Simulation summary

At the HSE06 (CP2K, on relaxed structures, arrangements: 3) level, P hopping along Si¹⁺-Si¹⁺-O at a Si(110)/SiO2 interface, model C (entry 42: Si-Si 2.33 Å, Si-O-Si 140°) shows a migration barrier of 3.27 eV.

According to HSE06, Ge hopping along Si⁰-Si³⁺-O at a Si(110)/SiO2 interface, model G (entry 7: Si-Si 2.42 Å, Si-O-Si 128°) at -3.0% strain has a migration barrier of 1.60 eV.

According to r2SCAN (VASP, on a learned potential's structure), S hopping along Si¹⁺-O-Si⁴⁺ at a Si(110)/SiO2 interface, model A (across 28: Si-O-Si 150°) has a migration barrier of 1.73 eV.

According to HSE06, Se hopping along Sn(for Si¹⁺)-Se(for O)-Ge(for Si⁴⁺) at a Si(111)/SiO2 interface, model C (across 20: Si-O-Si 135°) has a migration barrier of 0.48 eV.